Computed values

1. CdFe2O4 spinel ferrite: r2SCAN+U shifted to the HSE06 gap energy at which direct absorption first reaches 10 per micrometre 3.58 eV, optical absorption coefficient for vertical transitions at a wavelength of 589 nm 0.00 per μm, limiting efficiency of a 0.5-micrometre-thick solar cell based on the direct absorption spectrum 1.4 %
2. Ti5TaO12 [C2/m]: r2SCAN+U shifted to the HSE06 gap energy at which direct absorption first reaches 10 per micrometre 1.60 eV, limiting efficiency of a 0.5-micrometre-thick solar cell based on the direct absorption spectrum 16.9 %
3. tetragonal Rb4LiCu3F12 [I4/mmm]: r2SCAN shifted to the HSE06 gap energy at which direct absorption first reaches 10 per micrometre 1.68 eV, limiting efficiency of a 0.5-micrometre-thick solar cell based on the direct absorption spectrum 29.7 %
4. monoclinic AgRhF6 [P21/c]: r2SCAN shifted to the HSE06 gap energy at which direct absorption first reaches 10 per micrometre 1.55 eV, limiting efficiency of a 0.5-micrometre-thick solar cell based on the direct absorption spectrum 31.3 %
5. antifluorite Rb2Te [Fm-3m]: r2SCAN+rVV10 shifted to the HSE06 gap energy at which direct absorption first reaches 10 per micrometre 3.53 eV, optical absorption coefficient for vertical transitions at a wavelength of 589 nm 0.00 per μm, limiting efficiency of a 0.5-micrometre-thick solar cell based on the direct absorption spectrum 4.8 %
6. Cs2MgFe(CN)6 [Fm-3m]: r2SCAN shifted to the HSE06 gap energy at which direct absorption first reaches 10 per micrometre 6.19 eV, optical absorption coefficient for vertical transitions at a wavelength of 589 nm 0.00 per μm, limiting efficiency of a 0.5-micrometre-thick solar cell based on the direct absorption spectrum 0.0 %
7. cubic TlAlO2 [Fd-3m]: r2SCAN shifted to the HSE06 gap+SOC energy at which direct absorption first reaches 10 per micrometre 4.06 eV, optical absorption coefficient for vertical transitions at a wavelength of 589 nm 0.00 per μm, limiting efficiency of a 0.5-micrometre-thick solar cell based on the direct absorption spectrum 1.3 %
8. C4H4CoN2O10V4 [P21/m]: r2SCAN+rVV10 shifted to the HSE06 gap energy at which direct absorption first reaches 10 per micrometre 1.67 eV, limiting efficiency of a 0.5-micrometre-thick solar cell based on the direct absorption spectrum 29.0 %
9. cubic Cs2MgGeBr6 [Fm-3m]: r2SCAN+rVV10 shifted to the HSE06 gap energy at which direct absorption first reaches 10 per micrometre 3.67 eV, optical absorption coefficient for vertical transitions at a wavelength of 589 nm 0.00 per μm, limiting efficiency of a 0.5-micrometre-thick solar cell based on the direct absorption spectrum 0.9 %
10. cubic NaBaTiNbO6 [F-43m]: r2SCAN shifted to the HSE06 gap energy at which direct absorption first reaches 10 per micrometre 3.80 eV, optical absorption coefficient for vertical transitions at a wavelength of 589 nm 0.00 per μm, limiting efficiency of a 0.5-micrometre-thick solar cell based on the direct absorption spectrum 1.7 %
11. orthorhombic Ba3VO6 [Cmc21]: r2SCAN shifted to the HSE06 gap energy at which direct absorption first reaches 10 per micrometre 1.25 eV, limiting efficiency of a 0.5-micrometre-thick solar cell based on the direct absorption spectrum 28.3 %
12. SrCa2IrO5 [Immm]: r2SCAN shifted to the HSE06 gap energy at which direct absorption first reaches 10 per micrometre 1.08 eV, limiting efficiency of a 0.5-micrometre-thick solar cell based on the direct absorption spectrum 24.2 %